DFT results

formula  space group  case  theory  remark  result  experimental value
W8NiBa7O32  P1  -  B3LYP  the magnetic order is undecided  maximum local moment m_max 1.66 Bohr magnetons; magnetisation μ0M 0.03 T  -
V8CrIn7O32  C2/m  -  r2SCAN  the magnetic order is undecided  maximum local moment m_max 2.38 Bohr magnetons; magnetisation μ0M 0.05 T; energy by which FM order is favored over the best competing order 0.0 meV per magnetic atom  -
SrMg2N2  P-3m1  (20-21) surface  r2SCAN+rVV10  -  specific surface energy 1.20 J m-2  -
Zr5BN4  C2/m  -  r2SCAN  -  bulk elastic modulus 239 GPa  -
SnRbS4  P21/c  -  an optimally tuned hybrid with spin-orbit coupling  -  calculated band gap 2.93 eV  SnRbS4 (β): band gap 2.14 eV (orthorhombic)
Sn2Cd2Sb3P  C2  -  HSE06  -  total magnetic moment per atom 0.00 μ_B/atom  -
CdCu2GeTe4(102) slab  I-42m  -  r2SCAN  on (102), next to Ge and Te  dissociative adsorption barrier of gas-phase H2 (r2SCAN) 0.91 eV; r2SCAN saddle-point energy for H2 dissociation 0.91 eV; DFT-r2SCAN energy of side-by-side H2 dissociation products 0.00 eV  -
VRu16Ba7O48  P31m  -  r2SCAN  -  mass per unit volume 5.27 g/cm³; E_hull (compound itself excluded from the hull) 75 meV atom⁻¹; cohesive energy of the solid 5.16 eV atom⁻¹  -
Mn3O6H  Cm  -  r2SCAN  -  formation enthalpy -1.88 eV atom⁻¹  -
TbTlTe4  P4/nbm  -  r2SCAN  -  mass per unit volume 7.14 g/cm³; E_hull (compound itself excluded from the hull) 11 meV atom⁻¹  -
CaAg2Se2  P-3m1  -  r2SCAN  -  mass per unit volume 5.94 g/cm³; E_hull (compound itself excluded from the hull) 14 meV atom⁻¹; cohesive energy of the solid 3.57 eV atom⁻¹  -
AgCuPr2(102) slab  P4/mmm  -  r2SCAN  -  WF 2.92 eV  -
Cu8Ge(301) slab  I4/mmm  -  PBEsol  -  specific surface energy 1.44 J m-2  -
GaCa2SbO6(012) slab  P21/c  -  r2SCAN  -  specific surface energy 1.57 J m-2  -
scheelite-type BaMoO4  I41/a  -  r2SCAN+U+rVV10  -  formation enthalpy -2.65 eV atom⁻¹  formation enthalpy -373.8 kcal/mol (298 K)
Zr3C2Bi  P63/mmc  -  r2SCAN  -  specific surface energy of the easiest face in its most favourable termination 0.15 J m-2; work function Φ for the most stable facet and termination 4.31 eV  -
Sc2ON(10-14) slab  R-3m  -  r2SCAN+rVV10  -  WF 2.03 eV  -
Co4Ni3  P63/m  interstitial C  r2SCAN  -  binding energy for single-C insertion -1.40 eV; change in cell volume induced by one extra carbon atom 7.8 Å3; change in total magnetization of the cell upon insertion of one C atom -1.04 Bohr magnetons  -
AuMg2Gd  Cmcm  -  r2SCAN  -  bulk elastic modulus 62 GPa  -
rock-salt RbF  Fm-3m  -  r2SCAN  -  formation enthalpy -2.87 eV atom⁻¹  formation enthalpy -549 kJ/mol (298 K)
InScS3  I41/amd  -  G0W0 with spin-orbit coupling  -  calculated band gap 2.84 eV  -
L10 GaMn(110) slab  -  -  r2SCAN  -  specific surface energy 1.31 J m-2  -
SnLi2TeO6(101) slab  Pnn2  -  r2SCAN  -  specific surface energy 0.99 J m-2  -
Ag5RhY6(132) slab  Cmmm  -  r2SCAN  -  WF 3.30 eV  -
tetragonal molybdenum monoboride(112) slab  -  -  the study of adsorption in HSE06 (starting from r2SCAN's structures)  -  Ead of H using HSE06 -0.296 eV  -
Bi7GeRu16O48  P-31m  -  r2SCAN  -  formation enthalpy -1.16 eV atom⁻¹  -
Bi16Cs20N  Pm  nonmagnetic calculation  r2SCAN+rVV10  -  calculated band gap 0.00 eV  -
Ta16Mg7BiO48(100) slab  Fmmm  -  r2SCAN  -  specific surface energy 1.20 J m-2  -
CaNdMnTiO6  Pc  -  r2SCAN+U  -  frequency of the lowest-lying optic mode at the zone centre 96 cm⁻¹  -
Cu2Ga2Te3S  C2  Ru on Cu's site  the study of a defect (r2SCAN+rVV10, against HSE06's band edges)  -  E_form (mid-gap Fermi level, growth conditions favoring the defect) 2.56 eV  -
La2Rh3Ga  R-3m  (0001) surface  BEEF-vdW, on RPBE's structures  -  E_ads of CO (BEEF-vdW) -2.28 eV  -
Dy3SnSe2  Immm  -  r2SCAN+rVV10  4f levels left out  calculated band gap 0.00 eV  -